Calculated properties

orthorhombic Fe2CoNi3B6 (iron cobalt nickel boride) in Amm2 by DFT (PBE) => net spin moment 0.22 μB/atom
γ′-Co4N, +2.4% uniaxial strain along [111] by DFT-LDA => net spin moment 1.21 μB/atom
rhombohedral Co-Pd-Mn compound Co2Pd2Mn in R3m by revTPSS => net spin moment 1.55 μB/atom
tetragonal Ca-Mn-Pb compound CaMn2Pb2 in I4/mmm, spins alternating (110) planes by LDA (VWN) => net spin moment 0.00 μB/atom
AuMn2TiO4 in Pmmm by DFT (PBEsol) => net spin moment 1.17 μB/atom
orthorhombic Mn-Fe-Pt-Ni compound MnFePtNi in Pmmm, +1.5% uniaxial strain along [001] by DFT (PBEsol) => net spin moment 0.00 μB/atom
Fe2GeO5 in Cmc21 by r2SCAN meta-GGA => net spin moment 0.00 μB/atom
VNbSe4 in P-6m2, +1.6% biaxial strain in the (0001) plane by PBE+D3(BJ) => net spin moment 0.18 μB/atom
V3S4Se2 in P-3m1, +1% uniaxial strain along [11-20] by DFT-LDA (remark: doubtful) => net spin moment 0.00 μB/atom
orthorhombic Fe-Pt-Pd compound Fe2PtPd in Cmmm by DFT (PBEsol) => net spin moment 1.61 μB/atom
orthorhombic Mn2La2SiO7 in P2_12_12 by PBE+U => net spin moment 0.00 μB/atom
O'3-NaNiO2 in C2/m by WC+U => net spin moment 0.25 μB/atom
RbMnPbF7 in Cmcm by PBE+U => net spin moment 0.00 μB/atom
orthorhombic Nb2WVO8 (niobium tungsten vanadium oxide) in Cmm2, -4.5% biaxial strain in the (001) plane, other dimensions held by LAK => net spin moment 0.24 μB/atom
cubic CuAlCr4S8 (copper aluminum chromium sulfide) in F-43m by DFT (PBEsol) => net spin moment 0.85 μB/atom
Mn3SiC in I4/mcm by DFT (PBE) => net spin moment 0.17 μB/atom
orthorhombic ZnMnTe2 (zinc manganese telluride) in Pmmm, +1.5% biaxial strain in the (010) plane by DFT-LDA => net spin moment 0.00 μB/atom
Cs2FeGaS4 in C2, -3% biaxial strain in the (001) plane by r2SCAN meta-GGA => net spin moment 0.00 μB/atom
trigonal Co-Pt-Cu compound CoPtCu in P3m1 by DFT (PBEsol) => net spin moment 0.66 μB/atom
hexagonal Mn-Ir-Al compound Mn3Ir2Al3 in P-6m2, -1% uniaxial strain along [0001] by DFT (PBE) => net spin moment 1.22 μB/atom
rhombohedral Pd-Co-Sn compound Pd3Co3Sn2 in R-3m by DFT (PBEsol) => net spin moment 0.55 μB/atom
monoclinic CrPtTe4 (chromium platinum telluride) in P2/m, at 4 GPa by DFT (PBE) => net spin moment 0.46 μB/atom
hexagonal Co-Pd compound CoPd in P-6m2, -1.5% uniaxial strain along [0001] by r2SCAN meta-GGA => net spin moment 1.15 μB/atom [lab value: unstrained CoPd (phase not stated): saturation moment per atom = 1.16 μB]
CaCu5-type LaNi5 in P6/mmm, -0.5% biaxial strain in the (0001) plane by DFT (PBEsol) => net spin moment 0.21 μB/atom